| Crystal | System | Functional | d_H-Ga (new bond, final state) [Å] |
|---|---|---|---|
| otherwise clean GaAs(001)-c(4×4)α | reaction C(CH3)3* → H* + CH2C(CH3)2(g) (β-hydride elimination; the group's β H atom goes to a surface Ga atom that is two bonds from its site) at the two atoms of one dimer (Ga-C(CH3)3 and bare As), the dimer is the middle one of its block, 1.28 nm² cell | r2SCAN+rVV10 | 1.55 |